- Ba8ZrTi7O24 (I4mm): GW (G₀W₀@r²SCAN) quasiparticle weight at valence top 0.73, quasiparticle weight at conduction bottom 0.75, computed band gap with spin-orbit coupling 3.60 eV
- wurtzite-stannite Cu2HgGeS4: GW (G₀W₀@r²SCAN) quasiparticle weight at valence top 0.67, quasiparticle weight at conduction bottom 0.73
- Ag2SnTe2Se (Cmc2_1): GW (G₀W₀@HSE06) quasiparticle weight at valence top 0.74, quasiparticle weight at conduction bottom 0.75
- BaZnAsF (P4/nmm): GW (G₀W₀@r²SCAN) quasiparticle weight at valence top 0.78, quasiparticle weight at conduction bottom 0.80, computed band gap with spin-orbit coupling 1.22 eV, computed least direct gap with spin-orbit coupling 1.22 eV
- CuMg2AlSe4 (I-42m): GW (G₀W₀@r²SCAN) quasiparticle weight at valence top 0.71, quasiparticle weight at conduction bottom 0.81
- TaMnRuGe (F-43m): GW (G₀W₀@HSE06) quasiparticle weight at valence top 0.77, quasiparticle weight at conduction bottom 0.81
- BaYCuTe3 (Cmcm): GW (G₀W₀@r²SCAN) quasiparticle weight at valence top 0.75, quasiparticle weight at conduction bottom 0.78
- Ag2BeSnSe4 (I-4): GW (G₀W₀@r²SCAN) quasiparticle weight at valence top 0.75, quasiparticle weight at conduction bottom 0.78
- Cu2In2TeS3 (C2): GW (G₀W₀@r²SCAN) quasiparticle weight at valence top 0.66, quasiparticle weight at conduction bottom 0.73
- Cu3N (Pm-3m): GW (G₀W₀@HSE06) quasiparticle weight at valence top 0.74, quasiparticle weight at conduction bottom 0.80
- CuMg2InS4 (I-42m): GW (G₀W₀@r²SCAN) quasiparticle weight at valence top 0.69, quasiparticle weight at conduction bottom 0.79
- β-Ag2MoO4: GW (G₀W₀@r²SCAN) quasiparticle weight at valence top 0.74, quasiparticle weight at conduction bottom 0.81
- Cu6SnWSe8 (F-43m): GW (G₀W₀@r²SCAN) quasiparticle weight at valence top 0.67, quasiparticle weight at conduction bottom 0.72
- Cu2HgIn2S5 (Cm): GW (G₀W₀@HSE06) quasiparticle weight at valence top 0.73, quasiparticle weight at conduction bottom 0.79
- Al7BN8 (Cm): GW (G₀W₀@r²SCAN) quasiparticle weight at valence top 0.80, quasiparticle weight at conduction bottom 0.83
- Cu2GaAlSe4 (I-4): GW (G₀W₀@r²SCAN) quasiparticle weight at valence top 0.71, quasiparticle weight at conduction bottom 0.79
- Cu2MgO4 (Pbcm): GW (G₀W₀@r²SCAN) quasiparticle weight at valence top 0.65, quasiparticle weight at conduction bottom 0.66
- Cu2ZnGeSe2S2 (Fmm2): GW (G₀W₀@r²SCAN) quasiparticle weight at valence top 0.69, quasiparticle weight at conduction bottom 0.74
- DyCuS2 (Pnma): GW (G₀W₀@r²SCAN) quasiparticle weight at valence top 0.72, quasiparticle weight at conduction bottom 0.78
- AgGa2AsSe2 (I-4m2): GW (G₀W₀@r²SCAN) quasiparticle weight at valence top 0.71, quasiparticle weight at conduction bottom 0.73
- wurtzite-kesterite Cu2ZnSiS4: GW (G₀W₀@r²SCAN) quasiparticle weight at valence top 0.72, quasiparticle weight at conduction bottom 0.80
- CuAlS2 (P-4m2): GW (G₀W₀@r²SCAN) quasiparticle weight at valence top 0.72, quasiparticle weight at conduction bottom 0.80
- CuSi2P3 (Imm2): GW (G₀W₀@HSE06) quasiparticle weight at valence top 0.77, quasiparticle weight at conduction bottom 0.80
- Ag2CdGeS4 (Pna2_1): GW (G₀W₀@r²SCAN) quasiparticle weight at valence top 0.76, quasiparticle weight at conduction bottom 0.80
- AgCuIn2Se4 (I-42m): GW (G₀W₀@HSE06) quasiparticle weight at valence top 0.73, quasiparticle weight at conduction bottom 0.77
- Ag2HgSnSe3S (Cm): GW (G₀W₀@HSE06) quasiparticle weight at valence top 0.74, quasiparticle weight at conduction bottom 0.77
- Cu2HgSiSe2S2 (Fmm2): GW (G₀W₀@r²SCAN) quasiparticle weight at valence top 0.69, quasiparticle weight at conduction bottom 0.75
- Ba2Cu3VS6 (C2/c): GW (G₀W₀@r²SCAN) quasiparticle weight at valence top 0.69, quasiparticle weight at conduction bottom 0.66
- CuZnGaSe3 (Cm): GW (G₀W₀@r²SCAN) quasiparticle weight at valence top 0.70, quasiparticle weight at conduction bottom 0.76
- Zn3InAlO6 (R3m): GW (G₀W₀@r²SCAN) quasiparticle weight at valence top 0.77, quasiparticle weight at conduction bottom 0.84
- K2NiAs2 (Cmcm): GW (G₀W₀@r²SCAN) quasiparticle weight at valence top 0.62, quasiparticle weight at conduction bottom 0.75
- AgGa3As2Se2 (P-4m2): GW (G₀W₀@r²SCAN) quasiparticle weight at valence top 0.73, quasiparticle weight at conduction bottom 0.75